{"formula": "α-cristobalite SiO2(101) with 4.9 single silanols per nm²", "case": "band of the bend of OH bonded to Si (the 3rd highest in wavenumber of 3 such; one mode per cell) at the reacting site after the step O-H* + SiMe2(NMe2)2 → O-SiMe(NMe2)2* + CH4, 1.6 nm² cell", "xc": "rev-vdW-DF2", "remark": "not checked against measurements; the product may have lower forms; less sure, as it couples to atoms that were held", "infrared band strength per cell for out-of-plane polarisation [km/mol]": 30}
{"formula": "Si(110) covered with hydrogen except at the reacting site", "case": "band of the bend of SiH bonded to three Si (4 modes per cell) at the reacting site before the step AsH3(g) → AsH2* + H* (at two bonded surface atoms (bare Si and bare Si)), 1.3 nm² cell", "xc": "DFT-PBEsol", "remark": "not checked against measurements; rough, from few k-points", "integrated IR absorption intensity per cell, summed over both in-plane polarisations [km/mol]": 1100}